Calculated properties

r2SCAN+D3(BJ) gives BaAuO₂(11-20) in P6₃/mmc (8.4 Å film) (remark: doubtful: a missing or small moment may come from starting with too little spin, or none) a density of states within about 0.2 eV of the Fermi level of 1.629 states/eV per atom.
r2SCAN+rVV10 predicts that V₅Mo(110) in C2/m (11.0 Å film) has a density of states within about 0.2 eV of the Fermi level of 1.433 states/eV per atom.
r2SCAN+rVV10 predicts that the (010) surface of LaNi2Zn5 in Immm (10.8 Å film) has a density of states within about 0.2 eV of the Fermi level of 0.495 states/eV per atom.
TM predicts that SrAu₃ in R-3m has a density of states within about 0.2 eV of the Fermi level of 0.328 states/eV per atom and a mean Fermi velocity of 8.127 10⁵ m/s.